With MACE-MPA-0+D3(BJ) (machine-learned potential), we obtain for SiGeS₄ (space group Pbcm) (superlattice, 2/2 stacking) a G_VRH of 7.45 GPa, a polycrystalline Young's modulus (Hill) of 19.95 GPa and an isotropic Poisson ratio (VRH) of 0.339.